DFT results

Compound, Symmetry, Functional, Result
Ti2PtS2Se4, "P3m1, No. 156", r²SCAN+rVV10, single-crystal elastic constant C33 32.40 GPa; single-crystal elastic constant C44 14.56 GPa; isotropic Poisson ratio (VRH) 0.227
KLiGeF6, "P312, No. 149", PBEsol, single-crystal elastic constant C33 42.04 GPa; single-crystal elastic constant C44 15.17 GPa; isotropic Poisson ratio (VRH) 0.285; isotropic aggregate VP 4.066 km s⁻¹; vt (polycrystal) 2.228 km s⁻¹; Debye temperature ΘD from the average sound velocity 303.2 K
K2LiSb, "R3m, No. 160", PBEsol, single-crystal elastic constant C33 10.95 GPa; single-crystal elastic constant C44 8.84 GPa; isotropic Poisson ratio (VRH) 0.213
Y2TiNbSi2, "P-4m2, No. 115", PBEsol, single-crystal elastic constant C33 170.7 GPa; single-crystal elastic constant C44 61.02 GPa; largest local spin magnetic moment μ_spin 0.107 μ_B; isotropic Poisson ratio (VRH) 0.298
KBeP, "P-6m2, No. 187", PBEsol, single-crystal elastic constant C33 80.53 GPa; single-crystal elastic constant C44 21.40 GPa; isotropic Poisson ratio (VRH) 0.200; isotropic aggregate VP 6.702 km s⁻¹; vt (polycrystal) 4.104 km s⁻¹; Debye temperature ΘD from the average sound velocity 495.0 K
Ag2InAlO4, "P-3m1, No. 164", PBEsol, single-crystal elastic constant C33 407.8 GPa; single-crystal elastic constant C44 13.35 GPa; isotropic Poisson ratio (VRH) 0.372
FrMgI3, "P63/mmc, No. 194", PBEsol, single-crystal elastic constant C33 31.12 GPa; single-crystal elastic constant C44 0.85 GPa; isotropic Poisson ratio (VRH) 0.355
K2ThI6, "P-31m, No. 162", rVV10, single-crystal elastic constant C33 17.32 GPa; single-crystal elastic constant C44 3.32 GPa; isotropic Poisson ratio (VRH) 0.339
InGaAlN3, "P3m1, No. 156", PBEsol, "single-crystal elastic constant C33 359.0 GPa; single-crystal elastic constant C44 66.58 GPa; isotropic Poisson ratio (VRH) 0.290; hardness (Vickers, empirical estimate) 12.38 GPa; isotropic aggregate VP 7.000 km s⁻¹; vt (polycrystal) 3.805 km s⁻¹"
TiNbMo4, "P-3m1, No. 164", HSE06, single-crystal elastic constant C33 253.7 GPa; single-crystal elastic constant C44 86.83 GPa; isotropic Poisson ratio (VRH) 0.362; isotropic aggregate VP 5.973 km s⁻¹; vt (polycrystal) 2.776 km s⁻¹; Debye temperature ΘD from the average sound velocity 371.4 K
ZrPtGe, P63mc, HSE06, single-crystal elastic constant C33 214.2 GPa; single-crystal elastic constant C44 77.92 GPa; isotropic Poisson ratio (VRH) 0.299; isotropic aggregate VP 4.755 km s⁻¹; vt (polycrystal) 2.544 km s⁻¹; Debye temperature ΘD from the average sound velocity 324.1 K
B4P2AsSb, "P3m1, No. 156", PBEsol, "single-crystal elastic constant C33 386.6 GPa; single-crystal elastic constant C44 100.8 GPa; isotropic Poisson ratio (VRH) 0.156; hardness (Vickers, empirical estimate) 19.03 GPa; isotropic aggregate VP 8.171 km s⁻¹; vt (polycrystal) 5.217 km s⁻¹"
Ta4Rh3, "P6/mmm, No. 191", PBEsol, single-crystal elastic constant C33 507.4 GPa; single-crystal elastic constant C44 86.28 GPa; isotropic Poisson ratio (VRH) 0.280; isotropic aggregate VP 5.308 km s⁻¹; vt (polycrystal) 2.934 km s⁻¹; Debye temperature ΘD from the average sound velocity 387.0 K
Nb6CN2, P-31m, PBEsol, single-crystal elastic constant C33 443.2 GPa; single-crystal elastic constant C44 141.1 GPa; highest Γ-point phonon frequency of the simulation cell 662.0 cm^-1; formation energy referenced to the P-31m phases of Nb2N and Nb2C -8.626 meV per atom; isotropic Poisson ratio (VRH) 0.296; isotropic aggregate VP 7.316 km s⁻¹
CaAg2Sn3, "P6/mmm, No. 191", HSE06, single-crystal elastic constant C33 111.9 GPa; single-crystal elastic constant C44 1.09 GPa; isotropic Poisson ratio (VRH) 0.411; isotropic aggregate VP 3.207 km s⁻¹; vt (polycrystal) 1.248 km s⁻¹; Debye temperature ΘD from the average sound velocity 142.5 K
Hf5Hg, "P4/mmm, No. 123", HSE06, single-crystal elastic constant C33 152.5 GPa; single-crystal elastic constant C44 97.49 GPa; isotropic Poisson ratio (VRH) 0.275; isotropic aggregate VP 3.748 km s⁻¹; vt (polycrystal) 2.089 km s⁻¹; Debye temperature ΘD from the average sound velocity 246.0 K
Ti3HfAl8, P3m1, PBEsol, single-crystal elastic constant C33 229.8 GPa; single-crystal elastic constant C44 77.84 GPa; isotropic Poisson ratio (VRH) 0.204; isotropic aggregate VP 7.137 km s⁻¹; vt (polycrystal) 4.354 km s⁻¹; Debye temperature ΘD from the average sound velocity 568.0 K
BaLuO2Cl, P4mm, PBEsol, single-crystal elastic constant C33 48.04 GPa; single-crystal elastic constant C44 14.11 GPa; isotropic Poisson ratio (VRH) 0.315; isotropic aggregate VP 3.750 km s⁻¹; vt (polycrystal) 1.949 km s⁻¹; Debye temperature ΘD from the average sound velocity 232.8 K
WRu5Al4, P4/mmm, HSE06, single-crystal elastic constant C33 407.2 GPa; single-crystal elastic constant C44 125.8 GPa; isotropic Poisson ratio (VRH) 0.272; isotropic aggregate VP 6.385 km s⁻¹; vt (polycrystal) 3.575 km s⁻¹; Debye temperature ΘD from the average sound velocity 497.6 K
Zr3Rh2PdAl3, "P-62m, No. 189", PBEsol, single-crystal elastic constant C33 158.8 GPa; single-crystal elastic constant C44 84.60 GPa; isotropic Poisson ratio (VRH) 0.357; isotropic aggregate VP 5.524 km s⁻¹; vt (polycrystal) 2.605 km s⁻¹; Debye temperature ΘD from the average sound velocity 339.5 K
ZnY2GeO6, "R-3, No. 148", PBEsol, single-crystal elastic constant C33 204.8 GPa; single-crystal elastic constant C44 38.51 GPa; isotropic Poisson ratio (VRH) 0.348; isotropic aggregate VP 5.788 km s⁻¹; vt (polycrystal) 2.793 km s⁻¹; Debye temperature ΘD from the average sound velocity 418.8 K
HfZrTiN3, "P-3m1, No. 164", PBEsol, single-crystal elastic constant C33 455.6 GPa; single-crystal elastic constant C44 205.9 GPa; isotropic Poisson ratio (VRH) 0.243; isotropic aggregate VP 7.410 km s⁻¹; vt (polycrystal) 4.319 km s⁻¹; Debye temperature ΘD from the average sound velocity 644.1 K
SrCuSbF, "P4/nmm, No. 129", PBEsol, single-crystal elastic constant C33 74.90 GPa; single-crystal elastic constant C44 38.30 GPa; isotropic Poisson ratio (VRH) 0.311; isotropic aggregate VP 3.945 km s⁻¹; vt (polycrystal) 2.064 km s⁻¹; Debye temperature ΘD from the average sound velocity 253.0 K
YMg2SbO6, "R3, No. 146", PBEsol, single-crystal elastic constant C33 220.8 GPa; single-crystal elastic constant C44 82.91 GPa; isotropic Poisson ratio (VRH) 0.270; isotropic aggregate VP 7.005 km s⁻¹; vt (polycrystal) 3.930 km s⁻¹; Debye temperature ΘD from the average sound velocity 573.7 K